Simulation summary

DFT (r2SCAN) predicts that IrNi2MgC (space group #123) has a Ni-3d N(EF) per eV per Ni atom of 0.41, an Ir-5d N(EF) per eV per Ir atom of 0.33 and a C-2p N(EF) per eV per C atom of 0.20.